Calculated properties

Pd2FeO6 [P-31m, No. 162] by r²SCAN+rVV10 -> unit-cell parameter a 5.213 Å, c 4.150 Å, ρ_calc 6.202 g cm⁻³, average nearest-neighbor distance 1.964 Å, mean interlayer distance 4.150 Å
MnPd5Ga [P4/mmm] by DFT-PBEsol -> unit-cell parameter a 3.918 Å, c 6.873 Å
ordered ZnS0.25Se0.25Te0.5 [R3m, No. 160], Hg-on-Zn substitution (Hg_Zn) (next to 3 S and 1 Te), substituted fraction x = 1/16 by DFT-r2SCAN -> unit-cell parameter a 4.149 Å, c 40.49 Å, average bond length at the dopant site (4 nearest neighbors) 2.675 Å, volume change per atom 1.504 %
Mo5W2Nb5 [C2/m, No. 12], vanadium-on-Nb substitution (next to 6 Mo, 6 Nb and 2 W), substituted fraction x = 1/15 by DFT-r2SCAN -> unit-cell parameter a 9.618 Å, unit-cell parameter b 4.514 Å, c 9.640 Å, average bond length at the dopant site (14 nearest neighbors) 2.945 Å, volume change per atom -0.740 %